Simulation summary

| formula | space group | functional | remark | top zone-centre optical mode [1/cm] |
|---|---|---|---|---|
| Bi3AuNi | P21/m, #11 | MACE-MPA-0 (machine-learned potential) | without LO-TO splitting | 174 |